Computed values

SnPbZrTiO₆ (Pmm2, no. 25); LDA+U; hole mass (harmonic mean over directions) 0.461 m_e
GeSi₄C₅ (R3m, no. 160); PET-MAD-S 1.6 (machine-learned potential); volume 10.7 Å³/atom